HSE06 predicts that rhombohedral MgHfO₃ in R-3 has a theoretical bandgap of 6.8 eV.